Calculated properties

| Crystal | Space group | System | Functional | Remark | Result |
|---|---|---|---|---|---|
| α-cristobalite SiO2(101) surface with 4.9 single silanol groups per nm² | - | surface O atom (bonded to Si, and to W of the adsorbate; 0.3 Å below the adsorbate-free surface's top heavy atom) beside the adsorbed product of the step O-WCl4* + AlMe3 → O-WMeCl3* + AlMe2Cl (earlier: WCl5 binds at O-H and loses Cl as HCl), coverage 0.61 per nm² | PBEsol ΔSCF on r2SCAN+rVV10 geometries | its lab check passed, but had no case like this; the product may have lower forms | core-level O 1s binding energy (from the vacuum level of the adsorbate-free surface, calibrated to one measured line) 537.82 eV; core-level O 1s binding-energy shift (relative to the substrate's own line) -0.12 eV |
| CHOH(ads) on CH2CHCHCH2-precovered Mo(110) with a CH2CHCHCH2 areal density of 1.8 × 10^14 cm⁻² | - | 1.12 nm² cell | RPBE//rev-vdW-DF2 | the same calculation in rev-vdW-DF2 missed its lab check on clean surfaces; the layer has a lower arrangement that the search missed | formation energy (against CH4(g), H2O(g) and H2(g)) 1.77 eV |
| hexagonal La2O3 | P-3m1 | Ni on La's site, charge -1, spin 1, about C3v symmetry, nucleus: O with 1 Ni at 2.03 Å and 3 La at 2.41 to 2.48 Å, 2.03 Å from the atom with the most spin, mean of 3 alike | DD-PBE0 on HSE06 geometries | - | isotropic ¹⁷O hyperfine coupling a -8.67 MHz; axial ¹⁷O hyperfine coupling b (A∥ = a + 2b) -2.36 MHz; quadrupole coupling eQVzz/h of ¹⁷O -2.53 MHz; net spin on the atom (in its Voronoi cell) 0.044 electrons |
| adsorbed ethanol on the bare (111) surface of gold | - | coverage 0.86 per nm², intact | vdW-DF2 | the same calculation in r2SCAN+rVV10 missed its lab check; the real surface's reconstruction is left out | adsorption energy (negative if bound) -0.39 eV |
| O vacancy with added F near the interface of nitrided SiO2 on the polar faces of 4H-SiC | - | 0.9 Å into the amorphous SiO2 from interface 1, the Si face, (0001), of 4H-SiC against nitrided SiO2 | HSE06 | one site in one model; not checked against measurements | binding energy (positive if bound) relative to interstitial F 5.3 Å into the amorphous SiO2 (Fermi level at the VBM of 4H-SiC) 5.05 eV; binding energy (positive if bound) relative to interstitial F 5.3 Å into the amorphous SiO2 (Fermi level at mid-gap of 4H-SiC) 2.40 eV; binding energy (positive if bound) relative to interstitial F 5.3 Å into the amorphous SiO2 (Fermi level at the CBM of 4H-SiC) 0.44 eV |
| alpha-calcium fluoride | - | complex formed by lanthanum replacing calcium and an interstitial hydrogen atom, charge 0, C4v symmetry | PBEsol at r2SCAN's lattice | - | bond length H-La (at the defect) 2.321 Å |
| amorphous In-Ga-Zn oxide (In:Ga:Zn = 1:1:4) | - | 14 O atoms (those within 4 Å of the defect) at an O vacancy holding one H (charge -1; as H on metal; the missing O was bonded to 1 Ga and 2 Zn; nearest metals Zn at 1.4 Å, Ga at 1.8 Å, Zn at 2.0 Å, Zn at 3.4 Å and In at 3.6 Å) | r²SCAN | not checked against measurements; a learned potential made the glass; it may ionize in a larger cell; metals trap two of the electrons, and in HSE06 such forms are almost never as stable as charge +1; without the cell's charged background, about 0.2 eV higher per unit of positive charge | mean initial-state O 1s binding-energy shift (relative to the same atoms without the defect) -0.15 eV |
| Zn adatom on a freestanding 2H-WSe2 monolayer | - | - | HSE06 | not checked against measurements | binding energy of the free neutral atom to the sheet (positive if bound) 0.03 eV |
| GaP | F-43m | In on Ga's site at the P core of the 30° Shockley partial, Burgers vector 1/6⟨112⟩, line along ⟨110⟩, glide plane (111), core structure: glide set, with its core atoms paired along the line, one defect per 15.4 Å of line | r²SCAN | - | distance from In to its nearest atom (in the bulk, charge 0) 2.50 Å; Löwdin charge of In (in the bulk, charge 0) 0.32 e; relaxation volume (in the bulk, charge 0) 10.0 Å³ |
| F-covered Ru(10-10) at a coverage of 4.4 F atoms/nm², starting from the clean surface | - | 0.92 nm² cell | r2SCAN+rVV10 | its electronic state is in doubt; r2SCAN+rVV10's magnetism here may be an artefact | number of broken back bonds in the cell 0 |
| bilayer of BP on MoSSe in AbA Ca stacking (sites lettered from the bottom, anions upper case, MoSSe as Se-Mo-S from the bottom) | - | sites lettered from the bottom, anions in capitals, strained to a common lattice | LDA | not checked against measurements | valence band maximum relative to the vacuum above -5.356 eV; conduction band minimum relative to the vacuum above -4.499 eV |
| beta-silicon nitride | - | complex formed by aluminum replacing silicon and silicon on the nitrogen site, on the N site with 3 Si neighbours at a mean 1.73 Å, net spin 0 μB at charge 0 and 1 μB at charge -1, in a metastable form at charge -1 | r²SCAN | one charge is never the lowest (negative U); the pair isn't bound at some charges; such energies were too low in their lab check | vertical emission energy if radiative (electron capture at charge 0) 0.10 eV; vertical photoionization energy (electron release from charge -1) 2.61 eV; vertical emission energy if radiative (hole capture at charge -1) 2.38 eV; vertical photoionization energy (hole release from charge 0) 4.89 eV |
| Rh in place of one Ta atom 0.9 Å below the N-terminated ε-TaN(10-11) surface | - | - | r2SCAN+rVV10 on rescaled rev-vdW-DF2 geometries | the same calculation in rev-vdW-DF2 missed its lab check on pure metals; a host atom moved far off its site | substitution energy (Rh taken from solid Rh, Ta returned to solid Ta) 2.08 eV; segregation energy (from the like site 3.3 Å deep, negative if this site is favored) -1.19 eV |
| cubic yttrium oxide | Ia-3, no. 206 | iron replacing yttrium, on the Y site with 6 O neighbours at a mean 2.28 Å, net spin 4 μB at charge +1 and 5 μB at charge 0 | HSE06 | such barriers missed their lab check, and real ones can be far lower | classical capture barrier from the configuration-coordinate curves (electron capture at charge +1) 1.67 eV |
| NbC | Fm-3m | dissolved Ag, rich limits set by the pure elements or spontaneous vacancies, ignoring other compounds | r²SCAN | not checked against measurements; this route is in doubt | equilibrium activation energy of diffusion as an interstitial, from its most stable site (Nb-rich) 7.48 eV; equilibrium activation energy of diffusion as an interstitial, from its most stable site (C-rich) 7.54 eV |
| hexagonal gallium nitride | - | complex formed by cadmium replacing gallium and manganese replacing gallium, charge 0, spin 3/2, about Cs symmetry, nucleus: Ga with 4 N at 1.93 to 1.96 Å, 3.21 Å from the atom with the most spin, mean of 2 alike | r2SCAN on HSE06 geometries | the isotropic part lacks core polarization; in a test radical the isotropic part was over 25% off the all-electron value | isotropic ⁶⁹Ga hyperfine coupling a 36.5 MHz; axial ⁶⁹Ga hyperfine coupling b (A∥ = a + 2b) 2.13 MHz |
| CH2CHCH adsorbed on Ni-terminated δ-Ni2Si(100) (axes b < a < c) precovered with 5.7 SiCl per nm² | - | 1.05 nm² cell | rev-vdW-DF2 | the layer rearranges into a higher form than its reference, and a lower one may exist | net Bader charge on the adsorbate -0.85 e; work function change on adsorption -0.10 eV; highest harmonic wavenumber of the adsorbate 3040 cm-1 |
| bare NiAl(110) | - | ordered monolayer of the alcohol C8H18O (R-OH → RO* + ½ H2, R = octyl), 4.33 molecules per nm², 1 per cell | rev-vdW-DF2 | this kind of calculation missed its lab check; such changes were mostly too negative | change in work function on coating -1.92 eV |
| rock salt magnesium oxide | - | nitrogen replacing oxygen, charge +4, Cs symmetry, local vibrational mode: the 2nd highest of 4, an asymmetric O-N-O stretch | r²SCAN | its lab check passed, but had no case like this | harmonic wavenumber 853 cm-1; harmonic wavenumber (¹⁵N in place of ¹⁴N at the defect's N) 839 cm-1 |
| InGaZnO4 (amorphous, surface OH: 6.9 nm⁻²) | - | band of the Mo-O stretch of O bonded to Ga and Mo (mixed with the Ga-O stretch of O bonded to Ga and Mo; bend of OH bonded to two Zn; one mode per cell) at the reacting site before the step O-H* + O-MoO2Cl* → (O)2MoO2* + HCl (earlier: MoO2Cl2 binds at O-H and loses Cl as HCl), 1.2 nm² cell | rev-vdW-DF2 | one small patch, and a learned potential made the glass | mean length of the stretching bonds 1.838 Å |
| amorphous In-Ga oxide (In:Ga = 1:2) | - | Ga atom (bonded to 4 O; 3.33 Å from the defect) at an O vacancy holding two H (charge +2; as one H on metal and a hydroxyl; the missing O was bonded to 2 In and 1 Ga; nearest metals Ga at 1.9 Å, In at 2.3 Å, In at 2.4 Å, In at 3.4 Å and Ga at 3.5 Å) | LAK on r2SCAN geometries | such values missed their lab check; a learned potential made the glass; includes a lasting rearrangement of the glass | quadrupole coupling C_Q of ⁷¹Ga 3.2 MHz |
| anatase (titanium dioxide) | - | interstitial silver atom, in the lowest form on its migration path | PBEsol | not checked against measurements | lowest principal value of the elastic dipole (positive if it expands the crystal) (charge +1, Fermi level at the valence band top) 9.8 eV; middle principal value of the elastic dipole (positive if it expands the crystal) (charge +1, Fermi level at the valence band top) 12.3 eV; highest principal value of the elastic dipole (positive if it expands the crystal) (charge +1, Fermi level at the valence band top) 12.3 eV |
| Si–O bond breaking mediated by two HF in the SiO2 model compound Si(OSiH3)(OH)2-OH in water | - | 3 further explicit waters, etchant at 1 mol/L, its parts already together, associative path | ωB97M-V/SMD//B3LYP-D4 | this method missed its lab check | Gibbs energy of the reactant complex relative to the separated reactants (25 °C) 24.6 kJ/mol; Gibbs energy of the first transition state relative to the separated reactants (Si-F forms and H transfer, 25 °C) 57.1 kJ/mol; Gibbs energy of the first intermediate relative to the separated reactants (adduct, 25 °C) 40.2 kJ/mol; Gibbs energy of the second transition state relative to the separated reactants (3 H transfers, 25 °C) 44.3 kJ/mol; Gibbs energy of the second intermediate relative to the separated reactants (adduct, 25 °C) 17.6 kJ/mol; Gibbs energy of the third intermediate relative to the separated reactants (adduct, 25 °C) 22.6 kJ/mol |
| tetragonal strontium titanate | I4/mcm, no. 140 | complex formed by aluminum replacing titanium and a vacant oxygen site, charge +2, spin 1/2, on the O site with 4 Sr and 2 Ti at a mean 2.49 Å, about C1 symmetry, nucleus: Sr with 11 O at 2.63 to 2.88 Å, 2.78 Å from the atom with the most spin, mean of 2 alike | DD-PBE0 on HSE06 geometries | some of the distortion may be the host's own | quadrupole coupling eQVzz/h of ⁸⁷Sr 16.8 MHz; net spin on the atom (in its Voronoi cell) 0.001 electrons |
| pristine (111) facet of Pt | - | ordered monolayer of the alkyne C12H5F17 (R-C≡CH → RCC* + ½ H2, R = 1H,1H,2H,2H-perfluorodecyl), 3.75 molecules per nm², 1 per cell | BEEF-vdW on rev-vdW-DF2 geometries | not checked against measurements | reaction energy per molecule (from the uncoated surface and the gas, negative if favourable) -1.49 eV; work function of the uncoated surface 5.91 eV |
| rutile SnO2 | P42/mnm | Ga on Sn's site next to In on Sn's site, charge -1, spin 1/2, about Cs symmetry, nucleus: In with 6 O at 2.11 to 2.28 Å, part of the defect, 2.28 Å from the atom with the most spin | DD-PBE0 on HSE06 geometries | the isotropic part lacks core polarization | isotropic ¹¹⁵In hyperfine coupling a -53.6 MHz; axial ¹¹⁵In hyperfine coupling b (A∥ = a + 2b) -2.02 MHz |
| amorphous InGaZnO_x (In/Ga/Zn molar ratio 1/1/2) | - | O atom (bonded to 1 In, 1 Ga and 2 Zn; to 1 In, 1 Ga and 1 Zn without the defect; 2.96 Å from the defect) at an O vacancy holding two H (charge +2; as one H on metal and a hydroxyl; the missing O was bonded to 1 Ga and 2 Zn; nearest metals Ga at 1.9 Å, Zn at 2.0 Å, Zn at 2.5 Å, Ga at 3.3 Å and Zn at 3.4 Å) | HSE06 on r2SCAN geometries | such values missed their lab check; a learned potential made the glass | quadrupole coupling C_Q of ¹⁷O 4.26 MHz |
| splitting of adsorbed WCl5 into adsorbed WCl4 and one Cl adatom on the Si-terminated (112) face of tetragonal WSi2 precovered with chlorine at an areal density of 6.4 atoms/nm² | - | 1.24 nm² cell | optB88-vdW//rev-vdW-DF2 | the same calculation in rev-vdW-DF2 missed its lab check on clean surfaces' barriers; the layer has a lower arrangement that the search missed; the saddle has no imaginary mode on a rigid slab; the surface itself rearranges; the layer rearranges into a lower form than its reference; may include a further rebuilding of the surface; it binds differently on the clean surface | energy of the transition state less that on the clean surface, both relative to the gas 3.10 eV |
| gallium antimonide | F-43m, no. 216 | in tension along [211], other stresses relaxed | r²SCAN | not checked against measurements | engineering tensile strain at the peak stress 19.1 % |
| reaction Rh(acac)(cod)* → Rh(CH3C(O)CHC(CH2)O)(cod)* + H* on Rh(111) precovered with 5.1 O per nm² | - | 1.57 nm² cell, acac: acetylacetonate, cod: 1,5-cyclooctadiene | harmonic transition-state theory on r2SCAN+rVV10//rev-vdW-DF2 | the same calculation in rev-vdW-DF2 missed its lab check on clean surfaces' barriers; the slab's lower magnetic state isn't used; may be too fast, as any rise to the separated fragments isn't counted | log10 of the forward rate constant in s⁻¹ (200 °C) 7.6; log10 of the forward rate constant in s⁻¹ (300 °C) 8.5; log10 of the forward rate constant in s⁻¹ (400 °C) 9.2 |
| rutile TiO2 codoped with 1 Y_Ti and 1 Sb_Ti per 16 f.u. | - | lowest arrangement found, stress-free, space group Cm, the ideal rutile cell's axes a ≤ b | LDA | the same calculation in PBEsol on the r2SCAN+rVV10 structure missed its lab check; the rutile cell can't hold a distortion that may lower it | optical permittivity along a 6.82; optical permittivity along b 6.82; optical permittivity along c 8.02 |
| hafnium oxide | Pca21, no. 29 | complex formed by fluorine replacing oxygen and an interstitial hydrogen atom, charge -1, spin 1/2, on the O site with 3 Hf at a mean 2.10 Å, about C1 symmetry, nucleus: Hf with 7 O at 2.03 to 2.26 Å, 5.88 Å from the atom with the most spin | PBEsol on HSE06 geometries | hardly checked against measurements for such a metal; this charge is never the stable one; the electron may be partly the host's own; the orbital term is left out, and may be large; the isotropic part lacks core polarization | isotropic ¹⁷⁷Hf hyperfine coupling a 27.9 MHz; axial ¹⁷⁷Hf hyperfine coupling b (A∥ = a + 2b) 0.49 MHz |